Relaxed structures from a DFT study of B on Al's site at the Al core of the 30° Shockley partial in AlAs (F-43m)

They can include metastable forms and reference structures, such as a clean host or a free molecule. Learned potentials proposed many of the starting structures, and made any amorphous part.

The defect in the dipole's cell (Al287As288B, charge -2), relaxed in r2SCAN:
576
Lattice="21.4726 -19.6914 0.9582 20.3661 19.6914 -0.876 0 0 16.0645" pbc="T T T"
As 12.51 9.414 -0.383
Al 14.841 10.241 -0.263
Al 28.78 10.237 -0.305
As 17.215 6.14 -0.211
As 24.191 6.136 -0.176
Al 19.539 6.952 -0.175
Al 26.503 6.951 -0.229
As 19.514 9.412 -0.185
As 26.472 9.405 -0.229
Al 21.837 10.229 -0.177
As 14.861 12.712 -0.241
Al 17.198 13.516 -0.154
Al 24.158 13.508 -0.164
Al 24.262 3.68 -0.123
As 21.839 12.687 -0.137
As 17.25 15.977 -0.064
As 24.181 15.964 -0.082
Al 22.096 0.402 0.023
Al 19.583 16.807 -0.035
Al 26.927 -2.846 0.209
Al 13.014 -2.921 0.261
As 31.701 -3.581 0.353
Al 10.757 -6.309 0.468
Al 31.673 -6.07 0.463
As 10.781 -3.904 0.474
As 8.41 -7.015 0.607
Al 6.126 -2.887 0.739
Al 34.048 -2.81 0.834
As 6.172 -0.423 0.945
Al 3.921 0.429 0.994
As 41.185 -0.418 1.067
Al 38.892 0.416 1.12
As 4.23 2.881 1.224
As 34.21 -0.374 1.256
Al 6.608 3.648 1.304
As 6.656 6.125 1.385
Al 34.537 3.749 1.493
As 34.585 6.196 1.53
Al 9.002 6.921 1.546
As 32.234 3.007 1.631
Al 29.977 6.962 1.634
Al 11.343 10.265 1.601
As 11.44 2.8 1.656
As 13.705 6.133 1.7
As 29.954 9.413 1.669
As 9.601 -0.634 1.782
Al 13.758 3.664 1.773
Al 27.738 3.675 1.818
As 20.713 6.137 1.84
As 27.673 6.133 1.765
Al 16.032 6.957 1.782
Al 23.03 6.952 1.833
As 16.016 9.423 1.759
As 22.999 9.409 1.826
Al 18.346 10.234 1.819
Al 25.316 10.226 1.788
As 25.31 12.68 1.825
As 30.089 -0.428 1.898
As 18.467 2.864 1.882
As 25.433 2.858 1.885
Al 20.781 3.679 1.896
As 18.356 12.696 1.857
Al 20.682 13.514 1.877
Al 23.043 16.807 1.945
As 23.289 -0.416 2.031
Al 11.804 0.369 2.007
Al 18.633 0.409 2.03
Al 25.603 0.403 1.98
As 20.72 15.973 1.964
As 16.347 -0.422 2.052
As 18.731 -16.816 2.217
Al 21.052 -15.986 2.181
Al 21.145 -6.145 2.249
As 21.093 -3.687 2.179
Al 16.451 -2.878 2.192
Al 23.41 -2.872 2.176
As 21.133 -13.524 2.252
Al 16.526 -12.69 2.318
Al 23.46 -12.705 2.262
As 16.534 -10.236 2.342
As 23.49 -10.242 2.284
Al 18.847 -9.42 2.29
Al 25.821 -9.432 2.33
As 18.83 -6.963 2.272
As 25.816 -6.969 2.294
Al 14.195 -6.177 2.336
As 14.164 -3.724 2.275
As 28.106 -3.686 2.261
Al 30.429 -2.827 2.294
Al 32.215 0.662 2.323
Al 28.144 -6.145 2.361
Al 9.597 -3.024 2.429
As 30.494 -10.283 2.46
Al 11.911 -9.489 2.455
As 11.91 -7.057 2.472
As 32.836 -6.942 2.505
Al 7.258 -6.192 2.633
Al 35.179 -6.154 2.729
As 7.267 -3.746 2.703
As 35.232 -3.694 2.826
Al 37.584 -2.884 2.923
Al 7.546 0.333 2.905
As 2.754 -0.419 2.968
Al 0.479 0.422 3.028
As 37.796 -0.431 3.14
Al 35.502 0.374 3.253
As 7.829 2.788 3.298
As 35.653 2.855 3.463
Al 10.198 3.573 3.612
As 10.182 6.069 3.58
Al 33.434 7.009 3.558
As 12.511 9.42 3.634
Al 31.146 3.82 3.678
As 31.109 6.252 3.666
Al 12.507 6.938 3.685
Al 28.795 10.228 3.698
As 14.961 2.859 3.818
As 28.892 2.857 3.822
As 17.216 6.144 3.805
As 24.201 6.134 3.836
Al 19.54 6.955 3.84
Al 26.514 6.956 3.78
As 19.516 9.415 3.828
As 26.48 9.41 3.782
Al 14.844 10.239 3.762
Al 21.839 10.233 3.837
As 14.864 12.707 3.794
Al 24.164 13.516 3.845
As 21.956 2.858 3.914
Al 17.278 3.682 3.87
Al 24.265 3.675 3.889
As 21.844 12.691 3.873
Al 17.199 13.516 3.873
As 24.198 15.972 3.919
As 26.701 -0.422 4.038
Al 15.155 0.402 4.029
Al 22.105 0.402 4.029
Al 29.002 0.381 3.951
As 17.25 15.977 3.976
Al 19.586 16.807 3.995
As 12.879 -0.438 4.085
As 19.797 -0.412 4.055
As 22.199 -16.81 4.18
Al 17.588 -15.995 4.246
Al 24.542 -15.986 4.192
As 17.607 -3.688 4.214
As 24.584 -3.696 4.208
Al 19.913 -2.869 4.175
Al 26.905 -2.87 4.238
As 17.667 -13.531 4.31
As 24.621 -13.523 4.269
Al 19.982 -12.707 4.271
Al 26.966 -12.727 4.339
As 26.997 -10.254 4.348
As 20.003 -10.245 4.295
Al 22.324 -9.427 4.29
As 15.352 -6.966 4.35
As 22.312 -6.967 4.266
Al 24.636 -6.154 4.288
Al 17.66 -6.144 4.279
Al 12.981 -2.895 4.265
Al 15.373 -9.418 4.36
Al 29.332 -9.433 4.447
As 29.345 -6.952 4.392
As 31.702 -3.589 4.377
As 13.065 -10.239 4.466
Al 10.736 -6.213 4.467
Al 31.673 -6.079 4.483
As 10.718 -3.78 4.457
As 8.418 -7.015 4.612
Al 6.148 -2.869 4.744
Al 34.075 -2.848 4.843
As 6.227 -0.409 4.87
Al 32.273 0.666 4.91
Al 3.959 0.421 4.957
As 41.193 -0.42 5.127
Al 38.895 0.41 5.198
As 4.244 2.875 5.225
As 34.403 -0.443 5.299
Al 6.627 3.632 5.299
As 6.662 6.114 5.387
Al 34.561 3.753 5.495
As 34.595 6.2 5.541
Al 9.005 6.919 5.558
Al 11.343 10.264 5.62
As 11.434 2.807 5.683
As 32.273 2.996 5.669
As 13.705 6.134 5.718
Al 29.964 7.011 5.701
As 29.946 9.456 5.71
As 9.455 -0.557 5.753
Al 13.747 3.665 5.794
Al 27.724 3.689 5.817
As 27.668 6.149 5.786
Al 16.033 6.955 5.8
Al 23.032 6.952 5.843
As 16.021 9.419 5.779
As 23.001 9.41 5.838
Al 18.351 10.232 5.835
Al 25.318 10.23 5.8
As 25.311 12.683 5.837
As 18.462 2.865 5.899
As 25.423 2.86 5.905
Al 20.778 3.676 5.912
As 20.713 6.136 5.854
As 18.369 12.692 5.874
Al 20.695 13.515 5.893
As 30.269 -0.366 5.963
Al 18.603 0.408 6.044
Al 25.554 0.403 6.035
As 20.748 15.974 5.98
Al 23.077 16.81 5.956
As 16.298 -0.41 6.075
As 23.254 -0.421 6.061
Al 11.635 0.354 6.058
As 18.73 -16.818 6.241
Al 21.053 -15.99 6.202
As 21.083 -3.69 6.196
Al 16.422 -2.866 6.21
Al 23.398 -2.876 6.196
As 21.137 -13.527 6.272
Al 16.533 -12.686 6.332
Al 23.463 -12.707 6.28
As 23.493 -10.243 6.301
Al 18.848 -9.418 6.307
Al 25.824 -9.429 6.343
As 18.826 -6.962 6.287
As 25.822 -6.964 6.309
Al 21.141 -6.147 6.266
As 14.124 -3.69 6.297
As 28.124 -3.671 6.277
Al 30.45 -2.797 6.315
As 16.536 -10.232 6.357
Al 14.175 -6.144 6.357
Al 28.152 -6.137 6.376
Al 9.545 -2.859 6.444
As 30.496 -10.286 6.477
Al 11.892 -9.417 6.481
As 11.869 -6.967 6.497
As 32.833 -6.944 6.527
Al 7.258 -6.185 6.638
As 7.266 -3.745 6.709
Al 35.173 -6.149 6.761
As 35.211 -3.686 6.878
Al 7.541 0.371 6.878
Al 37.564 -2.874 6.953
As 2.847 -0.416 6.983
Al 0.556 0.415 7.049
As 37.718 -0.414 7.205
As 7.806 2.82 7.324
Al 35.409 0.438 7.371
As 35.647 2.894 7.497
Al 10.18 3.585 7.621
As 10.178 6.078 7.6
Al 33.429 7.002 7.564
Al 31.135 3.725 7.709
As 31.123 6.184 7.686
Al 12.507 6.936 7.703
As 12.514 9.418 7.651
Al 28.784 10.267 7.726
As 14.949 2.859 7.838
As 28.857 2.886 7.838
As 17.214 6.139 7.823
Al 26.505 6.965 7.799
As 19.519 9.413 7.845
As 26.477 9.421 7.801
Al 14.847 10.237 7.779
As 14.872 12.705 7.812
Al 29.066 0.443 7.94
As 21.951 2.86 7.932
Al 17.27 3.677 7.889
Al 24.259 3.682 7.906
As 24.194 6.14 7.854
Al 19.539 6.952 7.856
Al 21.842 10.233 7.852
As 21.852 12.693 7.892
Al 17.208 13.513 7.884
Al 24.174 13.519 7.863
As 24.216 15.977 7.944
As 26.76 -0.41 8.04
As 17.268 15.972 7.979
Al 19.604 16.804 8.005
As 12.786 -0.42 8.134
As 19.78 -0.415 8.064
Al 15.089 0.402 8.065
Al 22.083 0.403 8.052
As 22.221 -16.813 8.191
Al 24.561 -15.993 8.198
As 17.595 -3.69 8.222
As 24.588 -3.691 8.22
Al 19.902 -2.871 8.19
Al 26.911 -2.863 8.249
Al 17.595 -15.991 8.271
As 17.67 -13.528 8.327
As 24.629 -13.528 8.283
Al 19.986 -12.706 8.288
Al 26.971 -12.726 8.342
As 20.007 -10.244 8.31
Al 22.327 -9.426 8.306
As 22.315 -6.965 8.28
Al 24.639 -6.151 8.302
Al 17.653 -6.145 8.291
Al 12.938 -2.868 8.301
As 26.997 -10.254 8.359
Al 15.368 -9.419 8.371
As 15.343 -6.965 8.356
As 29.342 -6.954 8.409
As 31.685 -3.592 8.402
As 13.057 -10.238 8.464
Al 29.332 -9.433 8.461
Al 10.697 -6.11 8.508
Al 31.668 -6.078 8.502
As 10.636 -3.651 8.515
As 8.404 -6.98 8.638
Al 6.176 -2.883 8.76
Al 34.032 -2.793 8.884
As 6.352 -0.423 8.899
Al 4.056 0.413 8.988
As 41.231 -0.424 9.126
Al 38.935 0.408 9.191
As 4.251 2.876 9.243
As 34.122 -0.349 9.336
Al 6.611 3.676 9.31
As 6.658 6.147 9.403
Al 34.536 3.745 9.536
As 34.585 6.193 9.553
Al 9.005 6.929 9.578
Al 11.348 10.264 9.635
As 11.403 2.793 9.697
As 32.244 2.965 9.723
As 13.698 6.122 9.737
Al 29.962 7.005 9.696
As 29.944 9.452 9.714
Al 13.728 3.649 9.814
As 27.664 6.155 9.801
Al 16.027 6.947 9.817
As 16.02 9.414 9.797
Al 25.316 10.235 9.82
As 18.458 2.862 9.915
As 25.418 2.862 9.92
Al 20.774 3.677 9.928
Al 27.715 3.698 9.854
As 20.71 6.136 9.871
Al 23.027 6.954 9.862
As 23 9.412 9.857
Al 18.35 10.229 9.851
As 18.369 12.691 9.891
As 25.313 12.688 9.861
Al 20.696 13.514 9.909
As 30.116 -0.411 9.997
Al 25.579 0.407 10.035
As 20.75 15.974 9.998
Al 23.079 16.812 9.975
As 16.3 -0.417 10.075
As 23.273 -0.419 10.064
Al 18.599 0.405 10.052
Al 21.073 -15.991 10.212
As 21.088 -3.69 10.205
Al 16.417 -2.872 10.22
Al 23.404 -2.874 10.21
Al 11.592 0.35 10.165
As 18.755 -16.821 10.251
As 21.143 -13.528 10.286
Al 16.527 -12.692 10.346
Al 23.469 -12.709 10.293
As 23.493 -10.246 10.316
Al 18.847 -9.421 10.319
As 18.828 -6.964 10.296
As 25.815 -6.971 10.325
Al 21.143 -6.147 10.28
As 14.119 -3.7 10.302
As 28.097 -3.689 10.296
Al 30.415 -2.824 10.339
As 16.535 -10.237 10.365
Al 25.823 -9.435 10.357
Al 14.174 -6.151 10.367
Al 28.142 -6.148 10.391
As 30.497 -10.277 10.495
Al 11.89 -9.42 10.478
As 11.866 -6.968 10.487
As 32.841 -6.945 10.538
Al 9.562 -2.849 10.634
Al 7.259 -6.174 10.672
Al 32.181 0.679 10.661
Al 35.177 -6.138 10.768
As 7.272 -3.733 10.753
As 35.223 -3.67 10.873
Al 37.585 -2.89 10.955
As 2.864 -0.412 10.987
Al 7.487 0.401 10.966
Al 0.563 0.414 11.059
As 37.772 -0.437 11.187
As 9.646 -0.526 11.27
Al 35.476 0.377 11.291
As 7.766 2.855 11.332
As 35.687 2.853 11.481
Al 10.152 3.574 11.635
As 10.172 6.072 11.619
Al 33.43 7.004 11.571
Al 31.134 3.821 11.718
As 31.107 6.25 11.709
Al 12.501 6.93 11.72
As 12.512 9.414 11.668
Al 28.785 10.243 11.742
As 28.871 2.878 11.848
As 17.212 6.137 11.839
Al 26.503 6.964 11.816
As 26.473 9.417 11.818
Al 14.843 10.237 11.793
As 14.868 12.708 11.822
As 14.952 2.844 11.853
As 21.949 2.859 11.946
Al 17.269 3.676 11.906
Al 24.255 3.68 11.922
As 24.193 6.138 11.869
Al 19.537 6.951 11.873
As 19.516 9.411 11.862
Al 21.839 10.23 11.87
As 21.846 12.689 11.91
Al 17.205 13.513 11.901
Al 24.166 13.515 11.883
Al 28.998 0.407 12.003
As 17.26 15.973 12.001
As 24.202 15.973 11.969
Al 19.595 16.806 12.019
As 19.795 -0.416 12.065
As 26.704 -0.414 12.084
Al 15.168 0.389 12.099
Al 22.096 0.402 12.055
As 22.221 -16.813 12.213
Al 24.56 -15.993 12.217
As 17.605 -3.695 12.226
As 24.588 -3.693 12.24
Al 19.91 -2.872 12.2
As 12.895 -0.444 12.17
Al 17.614 -15.992 12.272
As 17.671 -13.53 12.338
As 24.63 -13.526 12.3
Al 19.987 -12.705 12.301
As 20.006 -10.244 12.324
Al 22.327 -9.425 12.321
As 22.315 -6.965 12.296
Al 17.659 -6.15 12.302
Al 24.64 -6.15 12.321
Al 12.978 -2.893 12.333
Al 26.909 -2.86 12.274
Al 26.968 -12.716 12.365
As 26.997 -10.244 12.379
Al 15.372 -9.426 12.381
As 15.352 -6.975 12.361
As 29.346 -6.946 12.424
As 31.698 -3.604 12.392
As 13.063 -10.244 12.46
Al 29.333 -9.427 12.48
Al 10.733 -6.21 12.548
Al 31.675 -6.087 12.512
As 10.709 -3.78 12.582
As 8.411 -7.005 12.657
Al 6.154 -2.878 12.786
Al 34.022 -2.766 12.853
B 32.263 0.702 12.9
As 6.271 -0.413 12.954
Al 3.996 0.419 13.035
As 41.21 -0.419 13.131
Al 38.909 0.414 13.21
As 34.106 -0.288 13.275
As 4.236 2.88 13.271
Al 6.596 3.68 13.334
As 6.653 6.148 13.428
Al 34.535 3.692 13.49
As 32.283 2.741 13.582
As 34.569 6.151 13.552
Al 9.003 6.928 13.593
As 11.384 2.758 13.708
Al 29.955 7.006 13.732
As 29.944 9.446 13.74
Al 11.347 10.267 13.651
Al 13.722 3.625 13.825
Al 27.711 3.693 13.845
As 13.689 6.104 13.752
As 27.658 6.15 13.817
Al 16.02 6.939 13.832
As 16.014 9.407 13.809
Al 25.312 10.222 13.839
As 30.502 -0.246 13.865
As 18.469 2.863 13.929
As 25.413 2.862 13.935
Al 20.781 3.679 13.946
As 20.712 6.137 13.887
Al 23.028 6.951 13.879
As 22.995 9.407 13.874
Al 18.345 10.223 13.867
As 18.363 12.685 13.906
As 25.301 12.673 13.879
Al 20.688 13.509 13.926
As 20.735 15.969 14.013
Al 23.057 16.808 13.993
As 16.378 -0.428 14.093
As 23.246 -0.423 14.088
Al 11.597 0.311 14.141
Al 18.654 0.409 14.071
Al 25.541 0.405 14.067
Al 21.066 -15.986 14.231
As 21.084 -3.694 14.222
Al 16.454 -2.884 14.238
Al 23.398 -2.876 14.227
As 18.744 -16.815 14.272
As 21.142 -13.522 14.302
Al 23.47 -12.7 14.309
As 23.501 -10.233 14.332
Al 18.84 -9.429 14.334
As 18.823 -6.971 14.312
As 25.842 -6.942 14.342
Al 21.139 -6.151 14.295
As 14.167 -3.731 14.316
As 28.171 -3.614 14.305
Al 30.511 -2.712 14.317
Al 16.513 -12.713 14.356
As 16.526 -10.254 14.379
Al 25.834 -9.414 14.378
Al 14.199 -6.18 14.384
Al 28.176 -6.097 14.406
As 30.497 -10.278 14.511
Al 11.909 -9.485 14.496
As 11.913 -7.057 14.504
As 32.838 -6.94 14.556
Al 9.562 -3.027 14.646
Al 7.249 -6.208 14.684
Al 35.17 -6.121 14.768
As 7.239 -3.767 14.77
As 35.203 -3.643 14.862
Al 37.563 -2.866 14.964
As 2.81 -0.417 15.013
Al 7.342 0.404 15.034
Al 0.529 0.42 15.069
As 37.669 -0.402 15.177
As 9.533 -0.627 15.264
Al 35.351 0.459 15.308
As 7.77 2.838 15.352
As 35.64 2.905 15.512
Al 31.165 3.646 15.628
As 10.172 6.067 15.632
Al 33.434 6.963 15.585
Al 10.167 3.571 15.654
As 31.137 6.122 15.67
Al 12.502 6.93 15.733
As 28.866 2.878 15.845
Al 29.138 0.443 15.867
As 14.964 2.848 15.863
Al 17.28 3.679 15.917
As 26.802 -0.397 16.033
As 21.955 2.859 15.966
As 12.962 -0.465 16.098
As 19.801 -0.418 16.103
Al 15.215 0.396 16.074
As 22.212 -16.81 16.231
Al 24.549 -15.984 16.241
As 24.601 -3.681 16.25
Al 19.918 -2.874 16.222
Al 17.59 -15.985 16.292
As 24.625 -13.52 16.319
Al 19.981 -12.702 16.316
As 20.004 -10.24 16.34
Al 22.327 -9.421 16.336
As 22.318 -6.96 16.311
Al 17.663 -6.156 16.324
Al 24.644 -6.142 16.333
As 17.616 -3.701 16.255
As 17.662 -13.523 16.356
Al 26.967 -12.721 16.39
As 26.998 -10.247 16.399
Al 15.372 -9.443 16.401
As 15.359 -6.989 16.388
As 29.347 -6.942 16.44
As 13.068 -10.283 16.491
Al 29.333 -9.425 16.494
